Simulation summary

| Formula | Symmetry | Case | Functional | Ziman resistivity ρ$_{e}$-ph at T = 77 K [μΩ-cm] |
|---|---|---|---|---|
| ScHfTiN3 | P3m1 | spin-orbit: if heavy | the Boltzmann equation for a metal (r2SCAN, scaled by Ziman's formula, with PBEsol's spin-orbit correction) | 2.64 |
| ScHfZrN$_{3}$ | Imm2 | spin-orbit: if heavy | the Boltzmann equation for a metal (r2SCAN, scaled by Ziman's formula, with PBEsol's spin-orbit correction) | 0.98 |